## cubic Pb$_2$AlTaO$_6$ in Fm-3m
DFT-PBEsol results
elastic constant C44: 110.4 GPa
Poisson's ratio (Hill average): 0.279
longitudinal speed of sound in a polycrystal: 5.667 km/s
transverse speed of sound in a polycrystal: 3.140 km/s
elastic Debye temperature: 454.9 K

## tetragonal BaZnGe$_3$ in I4mm
DFT-r2SCAN results
resistivity from phonons at 300 K (in the basal plane): 13.87 μΩ cm
resistivity from phonons at 300 K (along c): 167.8 μΩ cm
electron-phonon coupling constant λ: 0.588
electrons' mean free path at 300 K: 7.309 nm

## Zr4AgCu in P4/mmm
MACE-MPA-0 (machine-learned potential) results
bulk modulus: 104 GPa

## tetragonal ScCo$_2$Si$_2$ in I4/mmm
DFT-r2SCAN results
formation energy: -0.74 eV per atom